First-principles data

formula  case  functional  remark  d(Si–O), mean over bonds between added atoms and substrate [angstrom]  d(Ti–O), mean over bonds between added atoms and substrate [angstrom]  d(Ti–Si), mean over bonds between added atoms and substrate [angstrom]
C54 TiSi2(001) under a thin melt-quenched SiO2 layer  layer of 38 atoms per nm², mean of 2 samples, 157 Å² surface cell, with a the shortest axis and c the longest  DFT-r2SCAN  a learned potential made the layer; the bare face reconstructs in this cell  1.75  2.05  2.75